Computed values

SrIn2P4O14 (C2/c); DFT-r2SCAN; formation enthalpy: -2.48 eV/atom
C13H6HgN4OS2 (C2/c); r²SCAN+rVV10; formation enthalpy: 0.07 eV/atom
CuRuLa2 (P21/m); DFT-r2SCAN; formation enthalpy: -0.24 eV/atom
RuBiF6 (R-3); DFT-r2SCAN; formation enthalpy: -2.16 eV/atom
Rb2Li14Hf3O14 (Immm); DFT-r2SCAN; formation enthalpy: -2.52 eV/atom
ReSnF6 (Fm-3m); DFT-r2SCAN; formation enthalpy: -2.30 eV/atom
Sn4Cu4Tm3 (C2/m); DFT-r2SCAN; formation enthalpy: -0.53 eV/atom
PdY2Si2 (P4/mbm); DFT-r2SCAN; formation enthalpy: -0.91 eV/atom